bare Cu(111), surface Cu atom (bonded to 9 Cu, and to C and Al of the adsorbate; 0.2 Å above the adsorbate-free surface's top heavy atom) beside intact adsorbed AlMe3, coverage 1.14 per nm²; r²SCAN ΔSCF on r²SCAN+rVV10 geometries (remark: its lab check passed, but had no case like this); Fermi-referenced Cu 2p3/2 XPS binding energy calibrated to a single measured peak: 932.78 eV; binding energy offset of the copper 2p3/2 photoemission peak from the substrate's own peak: -0.02 eV; ΔBE_initial(Cu 2p3/2) vs. substrate peak: 0.12 eV; screening component of the substrate-referenced copper 2p3/2 binding-energy shift: -0.14 eV